Calculated properties

When CH$_2$CH* dissociation into CH$_2$* and CH* on Ru(10$\bar{1}$5) is calculated with RPBE//rev-vdW-DF2, the forward activation barrier from the adsorbed reactant is 0.90 eV. We ran optB88-vdW//rev-vdW-DF2 on the decomposition of surface-bound NHNH to surface-bound NHN and hydrogen adatom on Mo(110) (remark: the same calculation in rev-vdW-DF2 missed its lab check) and found that its forward activation barrier from the adsorbed reactant is 1.21 eV and its apparent activation energy relative to the gas-phase reactant is -2.45 eV.